Simulation summary

| Formula | Symmetry | System | experimental value | Theory | Remark | Result |
|---|---|---|---|---|---|---|
| CdCsN3O6 | R3 | neutral H at an interstitial site (H_i), 33-site supercell | - | r²SCAN+D3(BJ) | - | net spin magnetization integrated over the cell 1 Bohr magnetons; maximum local spin moment 0.372 Bohr magnetons |
| Ca4Au2Ge | R-3m | - | - | hybrid DFT (HSE06) | - | electronic DOS in a window of about ±0.2 eV centered on the Fermi energy 0.254 states/eV per atom |
| Pd2InGa | P4/mmm | (110) surface, 10.9 Å film | - | PET-MAD-S 1.6 (machine-learned potential) | - | surface energy γ 0.89 J m⁻² |
| Hf3Co4Ge2Si2 | Immm | - | - | DFT (r2SCAN) | - | mean atomic volume 14.0 Å³ per atom |
| B2TaV | Pm | - | - | PET-MAD-S 1.6 (machine-learned potential) | - | mean atomic volume 10.2 Å³ per atom |
| bcc Cr | - | (311) slab, thickness t = 6.4 Å | Cr (Im-3m): work function = 4.51 eV (mean of several measurements) | hybrid DFT (HSE06) | - | workfunction 4.21 eV |
| SrMgGa4 | P-6m2 | - | - | PET-OMat-S (machine-learned potential) | - | mean atomic volume 21.8 Å³ per atom |
| CrMn2Ni | P4/mmm | (110) slab, thickness t = 6.1 Å | - | DFT (PBEsol) | doubtful | workfunction 4.92 eV |
| ScSnZn | Pnma | (001) slab, thickness t = 12.3 Å | - | r²SCAN+D3(BJ)-ATM | - | workfunction 4.37 eV |
| CHf3N2Zr | R3m | - | - | MACE-MPA-0 (machine-learned potential) | - | arithmetic mean of the Voigt and Reuss shear moduli 105.3 GPa; polycrystalline Young's modulus (Hill) 271.2 GPa; elastic constant C11 391.6 GPa; elastic constant C12 143.4 GPa; elastic constant C13 125.1 GPa; elastic constant C33 355.2 GPa |
| BaFeCuGa5 | C2/m | - | - | DFT (r2SCAN) | doubtful: it includes the strain energy of another functional's geometry | formation energy referenced to the Immm phases of BaFe2Ga5 and BaCu2Ga5 -5.390 meV atom⁻¹ |
| Hf6PtSe2 | P-62m | (10-10) slab, thickness t = 19.2 Å | - | DFT (r2SCAN) | - | surface energy γ 1.21 J m⁻² |
| Pb3S4Se2Sn3 | P3m1 | neutral Pb vacancy (V_Pb) (site 1 of 3), 36-site supercell | - | hybrid DFT (HSE06) | doubtful: the cells may differ in a second way, such as a distortion that only some of them made, so their differences needn't come from the stated change | calculated largest gap near E_F 0.498 eV |
| Cs3O4Re | Imm2 | As replacing O (As_O) (5-fold site), 25% As doping | - | DFT (PBEsol) | doubtful: differences from other cells or methods may come from unequal k-meshes, smearings or other settings | maximum local spin moment 0.346 Bohr magnetons |
| Cd3MgS2Se2 | R3m | (11-20) slab, thickness t = 6.3 Å | - | HSE03 | - | conduction band minimum below the vacuum level 3.68 eV |
| nine-layer rhombohedral BaO3Ru | - | Mg replacing Ru (Mg_Ru) (site 2 of 2), site fraction 1/6 | - | DFT (r2SCAN) | - | substitutional energy -3.04 eV |
| Bi3GaO6 | P2_1/c | N replacing O (N_O) (site 2 of 3), site fraction 1/24 | - | DSH | - | calculated occupied-unoccupied gap 2.066 eV; net spin magnetization integrated over the cell 1 Bohr magnetons; maximum local spin moment 0.592 Bohr magnetons |
| Al7Ti | P2/m | neutral N at an interstitial site (N_i), 32-site supercell | - | DFT (r2SCAN) | - | maximum host-atom displacement 0.084 angstrom |
| AgAlTe2 | - | thin film exposing the (010) face, parent-cubic {110} orientation, thickness of about 9 Å, with replacement of the outermost tellurium by selenium | - | hybrid DFT (HSE06) | - | calculated band gap 1.90 eV |
| In2Al5P3As4 | P1 | - | - | DFT (r2SCAN) | - | calculated largest gap near E_F 1.588 eV; calculated occupied-unoccupied gap 1.588 eV |
| rock-salt CZr | Fm-3m | Gd replacing Zr (Gd_Zr), site fraction 1/16 | - | DFT (PBEsol) | - | unit cell dimension a 4.690 angstrom; ⟨d_NN⟩ (dopant site, 6-fold coordination) 2.405 angstrom; ΔV_atom/V_atom 1.337 % |
| Al5CoCu2Rh2 | Amm2 | (010) slab, thickness t = 4.2 Å | - | hybrid DFT (HSE06) | doubtful: it includes the strain energy of another functional's geometry | surface energy γ 1.62 J m⁻² |
| Ti3Ir2NiIn2Al | Amm2 | (010) surface, 6.3 Å film | - | DFT (r2SCAN) | - | surface energy γ 1.93 J m⁻² |
| Cd4O2SeTe | I-4 | - | - | revTPSS | doubtful: it includes the strain energy of another functional's geometry | formation energy referenced to the I-42d phases of Cd2OSe and Cd2OTe 5.121 meV atom⁻¹ |